First-principles data

## subsurface H interstitial in Rh(111), 1.8 hydrogen atoms per nm², in the most stable of the sites lying up to 2.15 Å under the surface
rev-vdW-DF2 results
maximum host-atom displacement Δr_max: 0.10 angstrom
host deformation energy: 0.15 eV